DFT results

At the PET-OMat-S (machine-learned potential) level, VMoF6 (space group R-3) shows a GH of 19.89 GPa, a Young's modulus (Voigt–Reuss–Hill average) of 40.67 GPa, a second-order elastic constant C11 of 40.11 GPa, a second-order elastic constant C12 of -19.06 GPa, a second-order elastic constant C13 of 18.30 GPa and a second-order elastic constant C33 of 60.91 GPa.
At the PET-OMat-S+D3(BJ) (machine-learned potential) level, In4Al4PNAs6 (space group I-42m) shows a GH of 32.74 GPa, a Young's modulus (Voigt–Reuss–Hill average) of 84.88 GPa, a highest phonon frequency at q = 0 for the cell used in the calculation of 463.2 cm^-1, an energy relative to the composition-weighted average of In2Al2PAs3 and In2Al2NAs3 in their P-4m2 forms of -6.684 meV per atom, a polycrystalline Poisson's ratio ν (Hill average) of 0.296 and a theoretical Vickers hardness (Hv, empirical model) of 4.943 GPa.
At the PET-OMAD-S (machine-learned potential) level, Sc3Pd2PtSn3 (space group P-6) shows a GH of 49.52 GPa, a Young's modulus (Voigt–Reuss–Hill average) of 129.9 GPa, a highest phonon frequency at q = 0 for the cell used in the calculation of 236.6 cm^-1, a polycrystalline Poisson's ratio ν (Hill average) of 0.311, a longitudinal sound velocity vl (polycrystalline) of 4.543 km/s and a transverse sound velocity vt of the polycrystalline aggregate of 2.378 km/s.
According to PET-OMat-S (machine-learned potential), CsFe2SbP (space group Cmcm) has a GH of 19.27 GPa, a Young's modulus (Voigt–Reuss–Hill average) of 48.56 GPa, a highest phonon frequency at q = 0 for the cell used in the calculation of 377.4 cm^-1, a polycrystalline Poisson's ratio ν (Hill average) of 0.260, a longitudinal sound velocity vl (polycrystalline) of 3.305 km/s and a transverse sound velocity vt of the polycrystalline aggregate of 1.883 km/s.
At the PET-OMAD-S (machine-learned potential) level, ordered Mg0.5Hg0.5Se (space group Pmn21) shows a GH of 13.02 GPa, a Young's modulus (Voigt–Reuss–Hill average) of 35.78 GPa, a polycrystalline Poisson's ratio ν (Hill average) of 0.374, a longitudinal sound velocity vl (polycrystalline) of 3.337 km/s, a transverse sound velocity vt of the polycrystalline aggregate of 1.499 km/s and a ΘD (elastic) of 166.9 K.
At the MACE-MPA-0 (machine-learned potential) level, Y3RhPd2Ga3 (space group P-62m) shows a GH of 30.33 GPa, a Young's modulus (Voigt–Reuss–Hill average) of 81.80 GPa, a second-order elastic constant C11 of 138.4 GPa, a second-order elastic constant C12 of 69.72 GPa, a second-order elastic constant C13 of 82.05 GPa and a second-order elastic constant C33 of 88.95 GPa.
At the DFT-PBEsol level, ordered Ga0.25Al0.75P0.75Sb0.25 (space group R3m) shows a GH of 41.18 GPa, a Young's modulus (Voigt–Reuss–Hill average) of 104.5 GPa, a second-order elastic constant C11 of 137.0 GPa and a second-order elastic constant C12 of 47.54 GPa.
At the PET-OMAD-S (machine-learned potential) level, ordered Hf0.75Ti0.25In0.5Al0.5 (space group I4mm) shows a GH of 55.04 GPa, a Young's modulus (Voigt–Reuss–Hill average) of 140.3 GPa, a highest phonon frequency at q = 0 for the cell used in the calculation of 326.6 cm^-1, an energy relative to the composition-weighted average of Ti2InAl and Hf2InAl in their P4/mmm forms of 7.804 meV per atom, a polycrystalline Poisson's ratio ν (Hill average) of 0.274 and a longitudinal sound velocity vl (polycrystalline) of 4.323 km/s.